r2SCAN run on HfTaNb2C4 in R3m finished: near-Fermi-level density of states (DOS, window half-width ≈ 0.2 eV) = 0.287 states/eV per atom
r2SCAN run on tetragonal MnNi₂Zn (100) in I4/mmm, No. 139, slab thickness = 7.5 Å finished: near-Fermi-level density of states (DOS, window half-width ≈ 0.2 eV) = 0.427 states/eV per atom, spin polarisation near the Fermi level = -30.92 %, highest spin moment of any atom = 4.009 Bohr magnetons
r2SCAN run on CaTaIr in P4/nmm, (100) surface, 6.7 Å film finished: near-Fermi-level density of states (DOS, window half-width ≈ 0.2 eV) = 1.184 states/eV per atom
PBEsol run on tetragonal ordered Hf₀.₅Ti₁.₅Mn (101) in P4/mmm, No. 123, slab thickness = 5.7 Å (remark: doubtful) finished: near-Fermi-level density of states (DOS, window half-width ≈ 0.2 eV) = 1.106 states/eV per atom, spin polarisation near the Fermi level = -8.84 %, highest spin moment of any atom = 2.940 Bohr magnetons
v2-sregTM run on tetragonal Au₅Cu₃ (110) in P4/mmm, No. 123, slab thickness = 10.0 Å finished: near-Fermi-level density of states (DOS, window half-width ≈ 0.2 eV) = 0.283 states/eV per atom
HSEsol run on tetragonal Rh₄PtGa₅ (110) in P4/mmm, No. 123, slab thickness = 8.3 Å finished: near-Fermi-level density of states (DOS, window half-width ≈ 0.2 eV) = 0.306 states/eV per atom
PBEsol run on orthorhombic Nb₃MoCN₂ in Immm, No. 71 finished: near-Fermi-level density of states (DOS, window half-width ≈ 0.2 eV) = 0.394 states/eV per atom, Hill shear modulus = 173.0 GPa, Young's modulus (Voigt–Reuss–Hill average) = 436.0 GPa, Hill-averaged Poisson ratio = 0.260, longitudinal wave speed cL in a polycrystal = 7.917 km/s, polycrystalline shear wave velocity = 4.510 km/s
r2SCAN run on tetragonal TiAuAl (110) in I4mm, No. 107, slab thickness = 4.1 Å finished: near-Fermi-level density of states (DOS, window half-width ≈ 0.2 eV) = 1.318 states/eV per atom
HSE06 run on monoclinic Ti₂MnTe₆ in C2/m, No. 12, 2D slab, 2 ML finished: near-Fermi-level density of states (DOS, window half-width ≈ 0.2 eV) = 0.237 states/eV per atom, spin polarisation near the Fermi level = 57.04 %, highest spin moment of any atom = 3.993 Bohr magnetons
TM run on Al5Se8, (001) film, about 10 Å thick, with S for the outermost Se finished: near-Fermi-level density of states (DOS, window half-width ≈ 0.2 eV) = 0.255 states/eV per atom
vdW-DF run on tetragonal Au₅Cu₄Ge (101) in P4/mmm, No. 123, slab thickness = 6.1 Å finished: near-Fermi-level density of states (DOS, window half-width ≈ 0.2 eV) = 0.344 states/eV per atom
PBEsol run on tetragonal TiPd (110) in P4/mmm, No. 123, slab thickness = 3.9 Å finished: near-Fermi-level density of states (DOS, window half-width ≈ 0.2 eV) = 1.787 states/eV per atom
PBEsol run on Hf2ZrTiN2 in Amm2, (010) surface, 3.7 Å film finished: near-Fermi-level density of states (DOS, window half-width ≈ 0.2 eV) = 0.892 states/eV per atom
HSE06 run on tetragonal Mg₅Ni (101) in P4/mmm, No. 123, slab thickness = 9.0 Å (remark: doubtful) finished: near-Fermi-level density of states (DOS, window half-width ≈ 0.2 eV) = 0.387 states/eV per atom
mBEEF run on tetragonal NbPd₂ (100) in I4/mmm, No. 139, slab thickness = 8.4 Å finished: near-Fermi-level density of states (DOS, window half-width ≈ 0.2 eV) = 0.782 states/eV per atom
PBEsol run on tetragonal V₂Al₃ (100) in P4/m, No. 83, slab thickness = 9.0 Å finished: near-Fermi-level density of states (DOS, window half-width ≈ 0.2 eV) = 0.785 states/eV per atom
AM05 run on tetragonal Rh₂AgSn₂ in P4/mbm, No. 127 finished: near-Fermi-level density of states (DOS, window half-width ≈ 0.2 eV) = 0.384 states/eV per atom
WC run on tetragonal SrGaN (100) in P4/nmm, No. 129, slab thickness = 7.5 Å finished: near-Fermi-level density of states (DOS, window half-width ≈ 0.2 eV) = 0.301 states/eV per atom
HSE06 run on cubic RuCuAl₂ (110) in Fm-3m, No. 225, slab thickness = 6.3 Å finished: near-Fermi-level density of states (DOS, window half-width ≈ 0.2 eV) = 0.316 states/eV per atom
SG4 run on rhombohedral ordered Mg₁.₅Zn₁.₅La (11-20) in R3m, No. 160, slab thickness = 10.0 Å finished: near-Fermi-level density of states (DOS, window half-width ≈ 0.2 eV) = 0.609 states/eV per atom
PBEsol run on ZrCu2In, (110) film, about 9 Å thick, with Au for the outermost Cu finished: near-Fermi-level density of states (DOS, window half-width ≈ 0.2 eV) = 0.598 states/eV per atom
r2SCAN run on Y₂RhSi₂, (100)-oriented slab, thickness: approx. 13 Å, indexing: ordered cell, substitution: La for outermost Y finished: near-Fermi-level density of states (DOS, window half-width ≈ 0.2 eV) = 0.601 states/eV per atom
r2SCAN+SOC run on orthorhombic TiRh₂ in Cmmm, No. 65 finished: near-Fermi-level density of states (DOS, window half-width ≈ 0.2 eV) = 0.655 states/eV per atom
r2SCAN run on tetragonal CaMgGa₂Al (100) in I-4m2, No. 119, slab thickness = 6.4 Å finished: near-Fermi-level density of states (DOS, window half-width ≈ 0.2 eV) = 0.630 states/eV per atom